Within MS-PBEl, the point defect V_In[0] in tetragonal InPt₅Ge in P4/mmm (28-atom cell, from the pure elements) (remark: doubtful: it includes the strain energy of another functional's geometry) is found to have a defect formation enthalpy ΔHf of 3.51 eV.